DFT results

formula, symmetry, functional, volume [Å³ per atom]
Fe7 Pt1, Cmmm, DFT-PBEsol, 11.7